crystal & system & expt. & theory & E_vac − E_VBM [eV] \\
\hline
B4 magnesia & (10-10) surface plane, t_film = 5.7 Å & MgO (Fm-3m): ionisation energy = 6.7 eV (MIES) & HSE06@PBE & 6.88 \\